Calculated properties

formula, case, functional, remark, result
bare Cu(111) surface, "tris(tert-butoxy)(hydroxy)silane adsorbed on a full inhibitor layer of butanethiol (bound by BuSH → C4H9S* + ½ H2; 6.1 per nm²), less one molecule per cell,, cell footprint 1.48 nm², gas pressure set to 10 Pa", transition-state theory on optB88-vdW//r²SCAN+rVV10, not checked against measurements; with estimated vibrations, "log10(θ) at adsorption-desorption equilibrium for the intact molecule, 250 °C, reactions ignored -8.0"
"clean c-TaN(100), distorted", "reaction hexyne → C6H9* + H* (by C-H scission, with the H going to the surface's N; hexyne = 3-hexyne), 1.54 nm² surface unit cell", r²SCAN+rVV10, a structure isn't fully relaxed; other bonds change too; the ideal slab's distortion is peculiar to this cell, "H-N distance of the bond formed in the reaction, in the product geometry 1.03 Å"
amorphous SiO2 with 4.1 OH/nm² after O-H* + Ru(cymene)(chd) → O-Ru(cymene)(chd·H)*, "reaction Ru(cymene)(chd·H)* + H2 → Ru(chd·H)(H2)* + cymene (with further changes of bonds), cell footprint 1.45 nm², gas pressure set to 10 Pa", transition-state theory on HSE06-D3(BJ)//r²SCAN+rVV10, not checked against measurements; one patch of a glass that a learned potential made; other bonds change too; the precursor's own reaction is doubtful; the slab has a lower form; with estimated vibrations, E_A (Arrhenius) for volatile product desorption at 250 °C 0.89 eV; log10 of the desorption rate constant of the gaseous product in s⁻¹ at 250 °C 9.0
pristine NiAl(110), "MoF6 adsorbed, 0.92 nm² surface unit cell", optB88-vdW//r²SCAN+rVV10, not checked against measurements; the adsorbed molecule has a nearly broken bond, "energy of molecular adsorption, with negative values meaning bound -2.85 eV"
bare TiN(100) versus amorphous SiO2 with 4.1 OH per nm², "initial uptake of bis(acetylacetonato)dicarbonylruthenium with no inhibitor, precursor at 10 Pa", transition-state theory on rev-vdW-DF2//r²SCAN+rVV10 (no better than guessing on published processes), "this method missed its lab check on sticking probabilities; first steps on ideal surfaces, not a film's selectivity; one patch of a glass that a learned potential made; the slab has a lower form; this approach missed its lab check on selectivity; uptake on SiO2 is rough; uptake on TiN(100) may be too high", base-10 logarithm of the TiN(100)-to-SiO2 uptake rate ratio at 250 °C 11.5; base-10 logarithm of the TiN(100)-to-SiO2 uptake rate ratio at 350 °C 10.0
"amorphous MoO3 with 4.1 OH per nm² (a model of molybdenum's native oxide), carrying the product of Ru(chd)(CO)3 → Ru(chd)(CO)2* + CO", "reaction Ru(chd)(CO)2* + H2 → RuH(CO)2(chd·H)*, cell footprint 1.46 nm², gas pressure set to 10 Pa", transition-state theory on HSE06-D3(BJ)//r²SCAN+rVV10, not checked against measurements; its electronic state is in doubt; one patch of a glass that a learned potential made; the precursor's own reaction is doubtful; with estimated vibrations, "log10 of the first-order rate constant for reaction of the adsorbed species, in s⁻¹, at 250 °C 8.1"
bare W(110) surface, "reaction [C3H2N2]H* + Hf(NMe2)4 → [C3H2N2]Hf(NMe2)3* + HNMe2 (Hf(NMe2)4 = tetrakis(dimethylamido)hafnium) at a full inhibitor layer of imidazole (bound by imidazole → C3H3N2* + ½ H2; 6.1 per nm²), 1.48 nm² surface unit cell", rev-vdW-DF2//r²SCAN+rVV10, not checked against measurements, "ΔE_TS (vs. separated reactants) 0.88 eV; surface reaction barrier starting from the adsorbed state 1.47 eV; reaction energy before product desorption, relative to the separated reactants 0.87 eV; overall energy change of reaction from isolated reactants to isolated products 0.57 eV"
amorphous HfO2 surface bearing 6.7 OH groups per nm², "reaction C6H15Si* + H2O → C6H16OSi + H* at a full inhibitor layer of butyl(dimethylamino)dimethylsilane (bound by SiMe2(nBu)(NMe2) + H* → SiC6H15* + C2H7N; 2.5 per nm²), cell footprint 1.19 nm², gas pressure set to 10 Pa", transition-state theory on ωB97M-V//r²SCAN+rVV10, r2SCAN+rVV10 missed its lab check on layers' densities and losses; one patch of a glass that a learned potential made; other bonds change too; the loss may only thin the layer; the saddle may be that of another motion; with estimated vibrations, "lg(r_net / s⁻¹) per site, competing pathways excluded, T = 150 °C -7.2; lg(r_net / s⁻¹) per site, competing pathways excluded, T = 250 °C -4.2; lg(r_net / s⁻¹) per site, competing pathways excluded, T = 350 °C -2.2; lg(r_net / s⁻¹) per site, competing pathways excluded, T = 450 °C -1.0"
bare Mo(110) surface, "bis(acetylacetonato)dicarbonylruthenium adsorbed, 1.54 nm² surface unit cell", transition-state theory on rev-vdW-DF2//r²SCAN+rVV10, this method missed its lab check on desorption; the adsorbed molecule has a nearly broken bond, Arrhenius E_des for intact molecular desorption at 250 °C 5.01 eV; log10 k_des (k_des in s⁻¹) for desorption of the intact molecule at 150 °C -38.2; log10 k_des (k_des in s⁻¹) for desorption of the intact molecule at 250 °C -26.8; log10 k_des (k_des in s⁻¹) for desorption of the intact molecule at 350 °C -19.1; log10 k_des (k_des in s⁻¹) for desorption of the intact molecule at 450 °C -13.5
"amorphous Si3N4 with 4.3 NH2 and 4.3 NH per nm², carrying the product of Ru(PhEt)(Et-chd) → Ru(PhEt)* + Et-chd", "H2 adsorbed, 1.16 nm² surface unit cell", ωB97M-V//r²SCAN+rVV10, not checked against measurements; includes a rearrangement of the surface; one patch of a glass that a learned potential made; the precursor's own reaction is doubtful; the reference surface relaxed to a lower form; the slab has a lower form, "energy of molecular adsorption, with negative values meaning bound -0.22 eV"
bare Ru(10-10) surface, "HfCl4 adsorbed on a full inhibitor layer of aniline (bound by aniline → C6H6N* + ½ H2; 3.3 per nm²), 0.92 nm² surface unit cell", r²SCAN+rVV10, r2SCAN+rVV10's magnetism here may be an artefact, "shortest hafnium–nitrogen distance, from the molecule to an inhibitor 2.62 Å; height of the precursor Hf atom above the topmost heavy atom of the undisturbed layer -0.1 Å; Bader net charge of the adsorbate -0.05 e"
pristine TiN(100), "reaction SiMe2(nOct)(NMe2) → SiMe2(nOct)* + NMe2* (SiMe2(nOct)(NMe2) = (dimethylamino)dimethyl(octyl)silane), cell footprint 1.78 nm², gas pressure set to 10 Pa", transition-state theory on rev-vdW-DF2//r²SCAN+rVV10, "this method missed its lab check on sticking probabilities; crowded by its periodic images; the product can fall back, so it assumes a further step that takes 1 s; with estimated vibrations", "lg(r_net / s⁻¹) per site, competing pathways excluded, T = 150 °C -7.7; lg(r_net / s⁻¹) per site, competing pathways excluded, T = 250 °C -8.9; lg(r_net / s⁻¹) per site, competing pathways excluded, T = 350 °C -10.1; lg(r_net / s⁻¹) per site, competing pathways excluded, T = 450 °C -10.9"
wurtzite CoO(0001) with 5.7 bridging OH per nm² (a model of native cobalt oxide), "reaction HfCp(NMe2)3 → Hf(C5H5)(NMe2)2* + NMe2* (HfCp(NMe2)3 = (cyclopentadienyl)tris(dimethylamido)hafnium), cell footprint 1.40 nm², gas pressure set to 10 Pa", transition-state theory on HSE06-D3(BJ)//r²SCAN+rVV10, r2SCAN+rVV10 missed its lab check on sticking probabilities; a lower path may exist; includes a rearrangement of the surface; with estimated vibrations, "log10 of the first-order rate constant for reaction of the adsorbed species, in s⁻¹, at 250 °C 7.5"
amorphous InGaZnO4 with 6.9 OH per nm², "bis(ethylcyclopentadienyl)ruthenium adsorbed on a full inhibitor layer of aniline (bound by aniline + OH* → C6H6N* + H2O; 4.3 per nm²), less one molecule per cell,, 1.16 nm² cell", HSE06-D3(BJ)//r²SCAN+rVV10, not checked against measurements; crowded by its periodic images; one patch of a glass that a learned potential made; the slab has a lower form, "energy of molecular adsorption, with negative values meaning bound -0.95 eV"
H-passivated 4H-SiC(0001) with one H atom per top-layer Si, "reaction Si-H* + MoF6 → Si-MoF5* + HF, cell footprint 0.98 nm², gas pressure set to 10 Pa", transition-state theory on r²SCAN+rVV10, this method missed its lab check on sticking probabilities; an electron probably moves on adsorption; its electronic state is in doubt; on the hexagonally stacked one of this polytype's two terraces; with estimated vibrations, "lg(r_net / s⁻¹) per site, competing pathways excluded, T = 150 °C -26.9; lg(r_net / s⁻¹) per site, competing pathways excluded, T = 250 °C -21.7; lg(r_net / s⁻¹) per site, competing pathways excluded, T = 350 °C -18.2; lg(r_net / s⁻¹) per site, competing pathways excluded, T = 450 °C -15.7"
amorphous Al2O3 surface bearing 7.2 OH groups per nm², "reaction O-H* + MoO2Cl2 → O-MoO2Cl* + HCl at a full inhibitor layer of (dimethylamino)dimethyl(3,3,3-trifluoropropyl)silane (bound by SiMe2(C2H4CF3)(NMe2) + H* → SiC5H10F3* + C2H7N; 1.8 per nm²), cell footprint 1.11 nm², gas pressure set to 10 Pa", transition-state theory on ωB97M-V//r²SCAN+rVV10, "not checked against measurements; from a constrained structure, not a true saddle; one patch of a glass that a learned potential made; the slab has a lower form; with estimated vibrations", "Arrhenius activation energy of the reaction from the adsorbed state at 400 °C 0.76 eV; log10 of the first-order rate constant for reaction of the adsorbed species, in s⁻¹, at 400 °C 4.8; log10 of the reaction probability at 400 °C -9.5"